With PBEsol, we obtain for double perovskite Cs2CuBiCl6 (under an applied pressure of 8 GPa) a cell parameter a of 9.850 Å, a mass per unit volume of 5.220 g/cm^3, an average distance from each atom to its closest neighbor of 2.580 Å, a minimum first-shell distance around Cl of 2.318 Å, a first-shell Cl bond distance (max.) of 2.607 Å and a change in cell volume of -14.16 %.